DFT results

According to DFT (PBEsol), Rb2K2BeAsP (space group R3m) (-1% uniaxial strain along [11-20]) has an E(ε) − E(0) of 0.268 meV per atom and an axial stress under uniaxial loading (tensile positive) of -0.252 GPa.
At the DFT-LDA level, CaGaH5 (space group P21, No. 4) (under biaxial strain of +3% in the (001) plane) shows an E(ε) − E(0) of 4.506 meV per atom and a ⟨σ∥⟩ (tension positive) of 2.668 GPa.
At the r²SCAN+D3(BJ) level, In3Ga5Se5S3 (space group P3m1) (-0.75% biaxial strain in the (0001) plane) shows an E(ε) − E(0) of 1.027 meV per atom and a ⟨σ∥⟩ (tension positive) of -0.880 GPa.
At the WC level, zincblende ZnS (uniaxially strained by +3% along [110], zero transverse strain) shows an E(ε) − E(0) of 6.758 meV per atom and an axial stress under uniaxial loading (tensile positive) of 3.660 GPa.
According to vdW-DF3-opt2, MgS2 (space group Pa-3, No. 205) (under biaxial strain of -1% in the (001) plane) has an E(ε) − E(0) of 1.662 meV per atom and a ⟨σ∥⟩ (tension positive) of -1.434 GPa.
At the vdW-DF-cx level, SrTiO3 (space group R-3, No. 148) ((10-10) plane strained biaxially by +3%, remaining dimensions unchanged) shows an E(ε) − E(0) of 19.15 meV per atom and a ⟨σ∥⟩ (tension positive) of 7.278 GPa.
At the PET-OMat-S (machine-learned potential) level, Co2PtNi (space group I4/mmm, No. 139) (under biaxial strain of -1% in the (100) plane) shows an E(ε) − E(0) of 1.741 meV per atom and a ⟨σ∥⟩ (tension positive) of -2.338 GPa.
According to r²SCAN+D3(BJ), CdZn2HgSeTe3 (space group Cm, No. 8) (under biaxial strain of +1% in the (001) plane) has an E(ε) − E(0) of 0.937 meV per atom and a ⟨σ∥⟩ (tension positive) of 0.502 GPa.
At the PET-MAD-S 1.6 (machine-learned potential) level, MgZnSe2 (space group R-3m, No. 166) (under biaxial strain of +2% in the (0001) plane) shows an E(ε) − E(0) of 6.955 meV per atom and a ⟨σ∥⟩ (tension positive) of 2.755 GPa.
At the PET-OMAD-S (machine-learned potential) level, LaScPt2Zn (space group I-4m2, No. 119) (under biaxial strain of +1.5% in the (001) plane) shows an E(ε) − E(0) of 3.419 meV per atom and a ⟨σ∥⟩ (tension positive) of 1.734 GPa.
According to OFR2, ScGaAlN3 (space group P3m1, No. 156) (-0.5% axial strain in the [1-100] direction) has an E(ε) − E(0) of 0.334 meV per atom and an axial stress under uniaxial loading (tensile positive) of -1.987 GPa.
According to PET-OMAD-S (machine-learned potential), Ta2Si (space group I4/mcm, No. 140) (under biaxial strain of +2.4% in the (110) plane) has an E(ε) − E(0) of 17.79 meV per atom and a ⟨σ∥⟩ (tension positive) of 7.197 GPa.